First-principles data

Calculations on Cl6LiPuRb in P-31c with r²SCAN+U yield a site moments (Pu) of 3.86 μB.